Within DFT-r2SCAN, an O atom (bonded to 3 Ga and 1 Zn; 2.40 Å from the defect) at an O vacancy holding one H (charge -1; as H on metal; the missing O was bonded to 2 Ga and 2 Zn; nearest metals Ga at 1.1 Å, Ga at 1.7 Å, Zn at 2.5 Å, Ga at 3.2 Å and Zn at 3.4 Å) in amorphous Ga-Zn-O with Ga:Zn = 2:1 (remark: such values missed their lab check; a learned potential made the glass; metals trap two of the electrons, and in HSE06 such forms are almost never as stable as charge +1; includes a lasting rearrangement of the glass) is found to have a quadrupole coupling C_Q of ¹⁷O of 2.52 MHz and a field-gradient asymmetry η of 0.58.
An O atom (bonded to 3 In at 2.15 to 2.17 Å) in low-density a-InGaZnO₄ model with ρ = 5.24 g·cm⁻³ (sample 7, generated by quenching, no defect introduced) was studied in r2SCAN with semicore states (remark: such values missed their lab check; a learned potential made the glass), where its quadrupole coupling C_Q of ¹⁷O equals 4.95 MHz.